Computed values

We ran r²SCAN on Sc2ZnAl9 (P4/mmm) and found that its scandium 3d occupation number per atom is 2.2, its occupied Sc 3d band center relative to the Fermi level is -2.14 eV, its zinc 3d occupation number per atom is 9.9, its occupied Zn 3d band center relative to the Fermi level is -7.92 eV, its aluminum 3p occupation number per atom is 2.2 and its occupied Al 3p band center relative to the Fermi level is -3.95 eV.

When In3Ga12Al (P4/mmm) is calculated with r²SCAN, the indium 5s occupation number per atom is 1.2, the occupied In 5s band center relative to the Fermi level is -4.66 eV, the indium 5p occupation number per atom is 1.6, the occupied In 5p band center relative to the Fermi level is -4.13 eV, the gallium 4s occupation number per atom is 1.2 and the occupied Ga 4s band center relative to the Fermi level is -5.33 eV.